Q: What does r2SCAN+rVV10, for the best-conducting or the mean polarisation give for tetragonal SrSnP (space group P4/nmm, #129)?
A: The Epl of the lowest plasmon mode (best-conducting or average polarization) is 12.67 eV.

Q: What does r2SCAN, for the best-conducting or the mean polarisation give for orthorhombic CaCu3Zn2 (space group Cmmm, #65)?
A: The Epl of the lowest plasmon mode (best-conducting or average polarization) is 12.07 eV.

Q: What does r2SCAN, for the best-conducting or the mean polarisation give for Mg11Cu8Sn5Sb6 (space group C2) (wavelength: 555, thickness: 10) (remark: above a zero of ε1 at 1.78 eV that is too damped to count)?
A: The Epl of the lowest plasmon mode (best-conducting or average polarization) is 15.12 eV.

Q: What does r2SCAN+rVV10, for the best-conducting or the mean polarisation give for tetragonal LiHg2In (space group P4/mmm, #123)?
A: The Epl of the lowest plasmon mode (best-conducting or average polarization) is 9.78 eV.

Task: estimate the PBEsol, for the best-conducting or the mean polarisation result for tetragonal SrRu2Sn2 (space group I4/mmm, #139) (wavelength: 633, thickness: 10) (remark: above a zero of ε1 at 0.27 eV that is too damped to count).
Answer: Epl of the lowest plasmon mode (best-conducting or average polarization) 12.16 eV

Task: estimate the r2SCAN, for the best-conducting or the mean polarisation result for rhombohedral Li2PdPt (space group R-3m, #166).
Answer: Epl of the lowest plasmon mode (best-conducting or average polarization) 9.78 eV

Task: estimate the r2SCAN, for the best-conducting or the mean polarisation result for orthorhombic SeI2Br (space group Imm2, #44) (wavelength: 633, thickness: 10).
Answer: Epl of the lowest plasmon mode (best-conducting or average polarization) 2.87 eV and photon energy at which the interband ε2 reaches 1 for the best-conducting or the mean polarization 1.84 eV

Task: estimate the r2SCAN, for the best-conducting or the mean polarisation result for Sr2InN (space group Cmcm).
Answer: Epl of the lowest plasmon mode (best-conducting or average polarization) 7.47 eV

Q: What does r2SCAN+rVV10, for the best-conducting or the mean polarisation give for trigonal ZnBN (space group P-3m1, #164)?
A: The Epl of the lowest plasmon mode (best-conducting or average polarization) is 1.69 eV.

Q: What does r2SCAN, for the best-conducting or the mean polarisation give for MoAlB MAB phase (space group Cmcm)?
A: The Epl of the lowest plasmon mode (best-conducting or average polarization) is 23.04 eV.

Q: What does r2SCAN, for the best-conducting or the mean polarisation give for hexagonal VNiSb (space group P6_3/mmc, #194) (remark: above a zero of ε1 at 1.20 eV that is too damped to count)?
A: The Epl of the lowest plasmon mode (best-conducting or average polarization) is 19.15 eV.

Task: estimate the r2SCAN, for the best-conducting or the mean polarisation result for tetragonal CdIn2 (space group I4/mmm, #139) (wavelength: 4000, thickness: 10).
Answer: Epl of the lowest plasmon mode (best-conducting or average polarization) 10.27 eV

Q: What does r2SCAN, for the best-conducting or the mean polarisation give for orthorhombic CaPdIn4 (space group Cmcm, #63)?
A: The Epl of the lowest plasmon mode (best-conducting or average polarization) is 11.51 eV.

Q: What does r2SCAN, for the best-conducting or the mean polarisation give for orthorhombic YPtIn2 (space group Cmcm, #63)?
A: The Epl of the lowest plasmon mode (best-conducting or average polarization) is 12.64 eV.

Task: estimate the r2SCAN+rVV10, for the best-conducting or the mean polarisation result for cubic LuYRh4 (space group F-43m, #216).
Answer: Epl of the lowest plasmon mode (best-conducting or average polarization) 10.03 eV

Q: What does r2SCAN, for the best-conducting or the mean polarisation give for cubic MgPt (space group Pm-3m, #221)?
A: The Epl of the lowest plasmon mode (best-conducting or average polarization) is 15.68 eV.

Q: What does r2SCAN, for the best-conducting or the mean polarisation give for tetragonal Mg2Ru2Ge (space group I4/mmm, #139) (remark: above a zero of ε1 at 1.44 eV that is too damped to count)?
A: The Epl of the lowest plasmon mode (best-conducting or average polarization) is 18.82 eV.

Q: What does r2SCAN+rVV10, for the best-conducting or the mean polarisation give for eta-Ti3N2 (space group R-3m, #166)?
A: The Epl of the lowest plasmon mode (best-conducting or average polarization) is 13.28 eV.

Q: What does r2SCAN+rVV10, for the best-conducting or the mean polarisation give for YGaO (space group P4/nmm)?
A: The Epl of the lowest plasmon mode (best-conducting or average polarization) is 4.66 eV.

Task: estimate the r2SCAN, for the best-conducting or the mean polarisation result for trigonal Li6Cu8Al15 (space group P-3m1, #164) (remark: above a zero of ε1 at 1.12 eV that is too damped to count).
Answer: Epl of the lowest plasmon mode (best-conducting or average polarization) 15.70 eV

Q: What does PBEsol, for the best-conducting or the mean polarisation give for tetragonal CaPdCuGe2 (space group I-4m2, #119) (wavelength: 633, thickness: 10) (remark: above a zero of ε1 at 3.50 eV that is too damped to count)?
A: The Epl of the lowest plasmon mode (best-conducting or average polarization) is 14.45 eV.

Task: estimate the r2SCAN+rVV10, for the best-conducting or the mean polarisation result for LiSc4Se5 (space group R-3m).
Answer: Epl of the lowest plasmon mode (best-conducting or average polarization) 1.78 eV

Task: estimate the PBE, for the best-conducting or the mean polarisation result for orthorhombic LuPtB (space group Pnma, #62) (wavelength: 633, thickness: 10).
Answer: Epl of the lowest plasmon mode (best-conducting or average polarization) 15.95 eV

Task: estimate the r2SCAN+rVV10, for the best-conducting or the mean polarisation result for ZrSb (space group P213).
Answer: Epl of the lowest plasmon mode (best-conducting or average polarization) 17.34 eV